{"compound": "a-InGaZnO4", "system": "O atom (bonded to 3 In and 1 Zn; 3.44 Å from the defect) at interstitial H (charge +1; as a hydroxyl; nearest metals Ga at 2.5 Å, In at 2.6 Å, In at 2.7 Å, In at 2.9 Å and Ga at 2.9 Å)", "method": "r²SCAN", "remark": "such values missed their lab check; a learned potential made the glass; includes a lasting rearrangement of the glass", "oxygen-17 quadrupolar coupling C_Q [MHz]": -1.51, "EFG asymmetry parameter η": 0.79}